## trigonal STa2Te3 in P3m1, No. 156
DFT-LDA results
density of states within about 0.4 eV of the Fermi level: 0.583 states/eV per atom

## CaF2-type cobalt disilicide, Mn substitutional on Co (Mn_Co), 1 out of 8
DFT-LDA results
remark: doubtful: it includes the strain energy of another functional's geometry
substitution energy: 1.54 eV